{"formula": "Sc10Bi3Sb5Te2", "sg": "Amm2, orthorhombic", "xc": "PET-OMat-S (machine-learned potential)", "vt (polycrystal) [km/s]": 2.230, "Debye temperature from elastic wave velocities [K]": 249.3}
{"formula": "SrPd3CuAg", "sg": "P63/mmc, hexagonal", "xc": "MACE-MPA-0 (machine-learned potential)", "vt (polycrystal) [km/s]": 2.213, "Debye temperature from elastic wave velocities [K]": 274.3}
{"formula": "Co2ZrTi2Ge4", "sg": "C2/m", "xc": "PET-OMat-S (machine-learned potential)", "vt (polycrystal) [km/s]": 2.906, "Debye temperature from elastic wave velocities [K]": 389.3}
{"formula": "Ba2Sr2IrS6", "sg": "R32, rhombohedral", "xc": "MACE-MPA-0 (machine-learned potential)", "vt (polycrystal) [km/s]": 1.776, "Debye temperature from elastic wave velocities [K]": 196.7}